Calculated properties

According to r²SCAN ΔSCF on r²SCAN+rVV10 geometries, a surface Ti atom (bonded to 8 Si, and to Cl and Mo of the adsorbate; level with the adsorbate-free surface's top heavy atom) beside intact adsorbed MoOCl4 on bare, unpassivated (001) surface of the C54 polymorph of TiSi₂ (surface concentration Γ = 0.64 nm⁻²) (remark: its lab check passed, but had no case like this; the thin slab distorts; the surface is metastable, as it has a lower form; partly dissociated, with a bond stretched by over 18%; its calibration, in a metal, may not carry over; at best metastable, as a reacted form is lower) has a Ti 2p3/2 BE (vs. EF, one-point calibration to experiment) of 454.04 eV.
According to r²SCAN, a freestanding 1.23-nm-thick (100)-oriented thin film of dinickel silicide (Ni₂Si) (space group Pnma) (30 atomic layers, symmetric Ni termination, as-cut d12 = 0.63 Å to the subsurface Ni layer, T = 300 K, I ∥ [001]) (remark: not checked against measurements) has a ballistic Landauer conductance per unit width at μ − EF = -0.2 eV of 5.68 G₀/nm, a ballistic Landauer conductance per unit width at μ − EF = -0.1 eV of 5.92 G₀/nm, a ballistic Landauer conductance per unit width at μ − EF = +0.1 eV of 4.39 G₀/nm and a ballistic Landauer conductance per unit width at μ − EF = +0.2 eV of 4.54 G₀/nm.
According to ωB97X-D3(BJ), gaseous BMe3(NHMe2)⁺ (doublet, cation of: (dimethylamine)trimethylboron) has a ZPE of 5.745 eV.
At the r²SCAN+rVV10 level, the reaction O-H* + (O)2Zr(NEtMe)2* → (O)3Zr(NEtMe)* + HNEtMe (later ligand exchange; following O-H* + Zr(NEtMe)4 → O-Zr(NEtMe)3* + HNEtMe and then O-H* + O-Zr(NEtMe)3* → (O)2Zr(NEtMe)2* + HNEtMe; the grafted Zr is bonded to four O of the surface) on hydroxylated monoclinic ZrO2(-111), with 4.5 bridging OH per nm² (1.33 nm² cell) (remark: not checked against measurements; the initial surface has a lower form) shows a reaction energy to separated products at the most favourable site found of 0.70 eV.
At the r²SCAN on HSE06 geometries level, a complex of substitutional yttrium on the aluminum site and substitutional calcium on the aluminum site in sapphire (alumina) (charge 0, spin 1/2, about C1 symmetry, nucleus: O with 4 Al at 1.85 to 1.99 Å, 2.54 Å from the atom with the most spin) (remark: in a test radical the isotropic part was over 25% off the all-electron value) shows an isotropic part of the ¹⁷O hyperfine tensor of -9.89 MHz and an electron–nuclear dipolar coupling constant T for ¹⁷O (A∥ = A_iso + 2T) of -11.2 MHz.
At the DD-r²SCAN level, a complex of substitutional sulfur and substitutional carbon in diamond cubic silicon (space group Fd3̄m) (ground-state configuration in each charge state) shows a relaxation volume of the defect with charge 0 of -18.6 Å³, a strain derivative of the formation energy in charge state 0 under tensile biaxial strain in the (001) plane of 145 meV/%, a dE_f/dε for uniaxial stress ∥ [110] (ε > 0 in tension, q = 0, min. over orientations) of -12 meV/% and a rate of change of the formation energy with uniaxial-stress tensile strain along [110], q = 0, highest value over orientations of 148 meV/%.
At the TASK on r²SCAN+rVV10 geometries level, Zr-doped 2H-MoS₂ (P63/mmc) with 2% of Mo sites substituted (3.7×10²⁰ cm⁻³) (layered crystal in bulk form, neutral dopant superlattice, r2SCAN+rVV10 cell parameters of the undoped host, SOC excluded) (remark: not checked against measurements; its carriers just fill a band of the ordered array, and might be free in a random alloy) shows a shift of the lowest split CBM level upon doping of 0.011 eV, a spectral weight of the lowest level of the split conduction band edge of 81 %, an energy shift on doping of the second-lowest component of the split conduction band minimum of 0.063 eV and a spectral weight of the first excited sublevel of the split conduction band minimum (CBM) of 14 %.
According to r²SCAN, a regular Si-Si bond near the interface of SiO2 on Si0.75Ge0.25(001) strained to Si (1.5 Å into the Si0.75Ge0.25 from interface 1, at a site bonded to 1 O + 3 Si) (remark: one site in one model; one charge is only metastable; the same calculation in HSE06 missed its lab check) has an ε(+2/0) − E_VBM, Si₀.₇₅Ge₀.₂₅ of -1.05 eV.
At the r²SCAN+rVV10 level, initially bare α-MoO3(010), after adsorbing 10.8 HF per nm² (1.29 nm² cell) (remark: a rebuilt layer, which a real surface needn't reach; from a provisional projection; the slab may be too thin) shows an initial mean ICOHP of intact Mo–O backbonds, surface Mo later bonded to 1 added F of -5.58 eV and a bond-averaged ICOHP for intact back bonds from surface Mo with 1 added F to neighboring O, after modification of -6.74 eV.
At the r²SCAN+rVV10 level, a CuInP₂S₆-type monolayer of AgAlP₂S₆ (with no polar displacement, on its own relaxed lattice) (remark: not checked against measurements; it has no polar well) shows an E_rel (reference: polar phase) of -0.01 meV per 10-atom cell.
At the rev-vdW-DF2 level, an adatom of H on free-standing monolayer ZrNCl (β) (remark: depends on the cell's size; a carrier spreads over the cell; the same atoms are lower as another defect; not checked against measurements) shows an E_form (neutral, from H₂ gas) of 2.06 eV.
According to LAK on r²SCAN geometries, an O atom (bonded to 3 In; to 4 In without the defect; 3.20 Å from the defect) at an O vacancy with one H 2.3 Å away (charge -1; as H on metal; the missing O was bonded to 1 In and 2 Zn; the metals nearest to the vacant site are Zn at 1.5 Å, Zn at 1.6 Å, In at 1.8 Å, In at 3.0 Å and In at 3.7 Å) in amorphous In-Zn-O with In:Zn = 5:1 (remark: such values missed their lab check; a learned potential made the glass; it may ionize in a larger cell; metals trap two of the electrons, and in HSE06 such forms are almost never as stable as charge +1) has a ¹⁷O quadrupole coupling constant (C_Q) of 4.15 MHz.
According to r²SCAN with HSE06 band edges, N on O's site in rhombohedral YOF (space group R-3m) (remark: an unsure finite-size correction; the host's gap may be too narrow; this method missed its lab check) has an E(+4/+2) - E_VBM of 1.50 eV and an E_CBM - E(+4/+2) of 5.14 eV.
At the LAK on r²SCAN geometries level, a Zn atom (bonded to 5 O; 3.10 Å from the defect) at an O vacancy with one H 2.7 Å away (charge -1; as H on metal; the missing O was bonded to 3 In and 1 Zn; the metals nearest to the vacant site are In at 1.5 Å, In at 2.1 Å, Zn at 2.2 Å, In at 2.4 Å and In at 3.7 Å) in amorphous In-Zn oxide (In:Zn = 2:1) (remark: such values missed their lab check; a learned potential made the glass; it may ionize in a larger cell; metals trap two of the electrons, and in HSE06 such forms are almost never as stable as charge +1) shows a nuclear quadrupole coupling constant C_Q of ⁶⁷Zn of -23.5 MHz.
At the r²SCAN+rVV10 with HSE06 band edges level, interstitial Ni in cristobalite-like GeSe2 (space group I-42d) (remark: a lower state may be missing; less sure for a partly filled d or f shell; a charge may not be stable) shows an E(+2/+1) - E_VBM of 0.23 eV and an E_CBM - E(+2/+1) of 2.15 eV.
According to HSE, F on O's site next to Lu on Hf's site in monoclinic HfO2 (space group P21/c) (charge -1, spin 1/2, on the O site with 3 Hf at a mean 2.08 Å, about C1 symmetry, nucleus: Hf with 7 O at 2.04 to 2.26 Å, 5.65 Å from the atom with the most spin) has a Voronoi spin population of the atom of 0.010 electrons, a s-orbital spin population in the atom's PAW sphere of 0.001 electrons and a Nd↑ − Nd↓ in the atom's PAW sphere of 0.010 electrons.
According to r²SCAN+rVV10//rev-vdW-DF2, cyclo[CH(O)CHCH₂CH₂CHCH]* on Ir(100) (remark: the same calculation in rev-vdW-DF2 missed its lab check) has a formation energy relative to H₂O(g), CH₄(g) and H₂(g) of 4.71 eV.
At the rev-vdW-DF2 level, the band of the antisymmetric C-H stretch of CH3 bonded to N (mixed with the antisymmetric C-H stretch of CH3 bonded to C; the higher in wavenumber of 2 such; 2 modes per cell) at the reacting site before the step (O)2Hf(NEtMe)2* + H2O → (O)2Hf(NEtMe)(OH)* + HNEtMe (earlier: Hf(NEtMe)4 binds at O-H and loses NEtMe as HNEtMe, then the grafted group loses NEtMe as HNEtMe to another O-H) on amorphous SiO2 with 4.1 OH per nm² (1.5 nm² cell) (remark: not checked against measurements; one small patch, and a learned potential made the glass) shows an out-of-plane IR intensity per cell of 5.9 km/mol.
At the r²SCAN level, an isolated [101̄0] nanowire with a diameter of 0.44 nm, made of Pt₂Al₃ (space group P3̄m1) (7 atoms/cell, cell formula Al₄Pt₃, 300 K, I ∥ wire axis) (remark: not checked against measurements; partly reconstructed from the ideal cut; gapped, so only thermal carriers conduct and the value is very unsure) shows a Sharvin conductance of 0.201 G₀, a G_ballistic/A of 0.102 ×10¹⁵ S/m², a ballistic conductance per unit area relative to bulk of 0.211 and a relative conductivity σ/σ_bulk (constant-τ approximation, same τ for both) of 0.0930.
At the GGA-PBEsol level, diffusion of the pair of substitutional S and a vacancy on Si sites along the Σ5 (310)[001] symmetric tilt grain boundary in fluorite CoSi2 (remark: not checked against measurements) shows a segregation energy of the defect from the CoSi₂ lattice interior (negative = trapped at the boundary) of -2.30 eV.
At the HSE06-D3(BJ)//r²SCAN+rVV10 level, the ligand transfer F* + Si(CH3)4 → CH3* + SiF(CH3)3, which hands CH3 to a top In atom (originally bonded to 3 O and 3 F) on fluorinated bixbyite In2O3(111), with 3.4 F per nm² (1.78 nm² cell) (remark: not checked against measurements; the reagent may bind far more strongly at the surface's O) shows an initial-state adsorption energy E_ads (negative values indicate binding) of -0.46 eV.
At the TASK on r²SCAN geometries level, AlN (P63mc) at a doping level of 1.3×10²¹ cm⁻³ (2.78% substitution of Al by C) (neutral dopant array, unrelaxed cell (undoped r2SCAN lattice), site symmetry m, SOC off) (remark: not checked against measurements) shows a VBM energy of the doped crystal relative to the pristine VBM, after alignment at the host cores of 0.058 eV, an unfolded spectral weight of the valence band maximum of 79 %, a proportion of the VBM wavefunction residing on C of 0.1 %, a VBM spin splitting (minority − majority) of 0.004 eV, a CBM energy of the doped crystal relative to the pristine CBM, after alignment at the host cores of -0.255 eV and a spectral weight PKm(k) of the conduction band edge state of 62 %.
According to r²SCAN, Pb on Ti's site at the I2 stacking fault on (0001) in Ti (space group P63/mmc) (remark: this method probably overstates the magnetism) has a m_Pb at the fault-plane nearest site of 0.00 Bohr magnetons.
According to r²SCAN, S-substituted InSb (F-43m, 3.12% S occupancy on the Sb site, 4.5×10²⁰ cm⁻³) (periodically arranged neutral dopants, cell fixed to the undoped r2SCAN+rVV10 one) (remark: the same calculation in HSE06 missed its lab check) has a change in the electron optical mass on including SOC (rigid bands of the undoped host filled with as many electrons) of -1 %.